Computed values

## zinc-blende ZnSe [F-43m], vacancy of Zn, charge -2
r2SCAN meta-GGA results
mean Bader charge on 4 Se atoms at 2.3 Å from the defect centre: -0.73 e
mean Bader charge on 12 Zn atoms at 3.9 Å from the defect centre: 0.79 e

## structurally rearranged amorphous Si3N4 surface bearing NH2 and NH groups, one impact of a neutral 25 eV H atom, normal incidence, impact line 1.12 Å from a N atom 4.2 Å below the top and 0.41 Å from a Si atom 5.2 Å below the top, slab at 0 K, at peak force on the projectile
r2SCAN meta-GGA results
remark: not checked against measurements; one trajectory, not a mean; a learned potential made the glass
P.E. w.r.t. the resting slab and a non-interacting projectile: 18.14 eV